HSE06 run on monoclinic Sr₂AgAuO₄ in C2/m, #12, +1% (100) biaxial strain, out-of-plane dimension fixed finished: calculated band gap = 1.9 eV
HSE06 run on rhombohedral Ca₂AuO₂Br in R3̄m, #166, (0001) plane strained biaxially by -3% finished: calculated band gap = 3.9 eV
HSEsol run on NiTe in R3m, on the lattice of PdTe finished: calculated band gap = 0.0 eV
HSE06 run on tetragonal LuMgNO in P4/mmm, #123, +3% (110) biaxial strain, out-of-plane dimension fixed finished: calculated band gap = 2.2 eV
HISS run on YAu5As in P4/mmm finished: calculated band gap = 0.0 eV
HSE06 run on zinc-blende ZnS in F-43m, +1.6% biaxial strain in the (110) plane, other dimensions held finished: calculated band gap = 3.1 eV; vs experiment: unstrained ZnS (sphalerite, F-43m): band gap 3.6 eV (at Γ)
DD-RSH-CAM run on tetragonal MgHfN₂ in I4₁/amd, #141 finished: calculated band gap = 1.9 eV
vdW-DF-cx run on tetragonal magnesium germanium phosphide in I4̄2d, #122 finished: calculated band gap = 1.5 eV; vs experiment: MgGeP2 (sphalerite, F-43m): band gap 2.0 eV